anatase titanium dioxide, titanium vacancy, net magnetization 1 μB (q = -1), 0 μB (q = -2), metastable geometry for q = -1
functional: HISS
remark: one charge is never the lowest (negative U); such values missed their lab check
vertical optical transition energy for electron ionization at q = -2: 3.97 eV

HfZrO4 in Pc, Al on Hf's site, net spin 2 μB at charge +1 and 1 μB at charge 0
functional: r²SCAN
remark: the same atoms are lower as another defect; one charge would lose its carrier to a band; the host also self-traps holes; such energies were too low in their lab check
vertical optical ionization energy, hole to the valence band, initial charge state +1: 0.95 eV

alpha-quartz SiO2 in P3221, F on O's site next to interstitial H, net spin 0 μB at charge +2 and 1 μB at charge +1, in a metastable form at charge +1
functional: r²SCAN
remark: one charge is never the lowest (negative U); the pair isn't bound at some charges; such energies were too low in their lab check
vertical optical transition energy for electron ionization at q = +1: 5.53 eV
vertical luminescence energy for valence-band hole capture, initial defect charge +1: 1.08 eV

InGaZnO4 (IGZO) in P2/m, zinc–nitrogen complex (Zn_Ga–N_O), no cation disorder, O site with first shell of 2 Ga + 2 Zn at mean distance 2.03 Å, net spin moment 1 μB in charge state -1 and 0 μB in charge state -2
functional: DD-r²SCAN
remark: the pair isn't bound at some charges; such values missed their lab check
vertical optical transition energy for electron ionization at q = -2: 1.94 eV
vertical luminescence energy for valence-band hole capture, initial defect charge -2: 2.14 eV